1. Ga₄CdZnO₈ (F-43m): DFT-PBEsol Hill shear modulus 64.48 GPa, Young's modulus (Voigt–Reuss–Hill average) 172.7 GPa, maximum zone-centre phonon frequency ω_max of the modelled cell 737.3 1/cm, mixing energy relative to CdGa₂O₄ and ZnGa₂O₄ in the Fd-3m structure 14.21 meV per atom, Poisson's ratio (Hill) 0.339, polycrystalline longitudinal elastic wave velocity vl 6.471 km/s